compound; space group; system; functional; remark; result
C4Br4S3; P-1, #2; in the unit cell of C4Cl4S3; r2SCAN+D3(BJ); -; bulk modulus 22 GPa
Ni6CoZr; P4/mmm, #123; -; r2SCAN+rVV10; -; magnetization M 0.50 μ_B/atom
Ge3SSe3Te2; P3m1, #156; (0001) biaxial strain, ε = -3.6%; r2SCAN+D3(BJ); -; calculated band gap 0.00 eV
Cu3AlTi; R-3m, #166; R-3m-ordered, unlike-pair fraction 57%; GGA-PBEsol; -; magnetization M 0.07 μ_B/atom
ScSbSe3; P21/m, #11; -; HSE06+D3; -; "calculated minimum direct band gap 1.512 eV; orientationally averaged effective hole mass (harmonic average) 0.639 m0"
KCsTeF6; P312, #149; -; HSE06 hybrid DFT; -; calculated band gap 5.37 eV
Li5PSe; P4/mmm, #123; -; PET-OMat-S (machine-learned potential); -; "elastic modulus C44 45.85 GPa; Poisson's ratio from the Hill-averaged bulk and shear moduli 0.169; polycrystalline longitudinal sound velocity 6.143 km s⁻¹; transverse sound velocity v_t of the polycrystalline aggregate 3.876 km s⁻¹; Debye temperature Θ_D from the average sound velocity 513.1 K"
CdSbS2Cl; C2/m; -; GGA-PBEsol; -; "orientationally averaged effective hole mass (harmonic average) 0.905 m0; isotropic shear modulus μ (Hill approximation) 20.24 GPa; Hill-averaged Young's modulus 51.50 GPa; Poisson's ratio from the Hill-averaged bulk and shear moduli 0.273; polycrystalline longitudinal sound velocity 3.667 km s⁻¹"
AlGaS2; P-6m2, #187; -; r2SCAN+D3(BJ); -; cell volume per atom 21.5 Å³/atom
BiAg3Ca3P2; P-6, #174; -; PET-MAD-S 1.6 (machine-learned potential); -; formation energy from the elements -0.76 eV atom⁻¹
InBa; Cmcm, #63; -; PET-OMat-S (machine-learned potential); doubtful: it relaxed to a cell whose proportions differ from the given one's by over 8%; formation energy from the elements -0.41 eV atom⁻¹
InCdLa; P63mc, #186; -; PET-MAD-S 1.6 (machine-learned potential); -; bulk modulus 60 GPa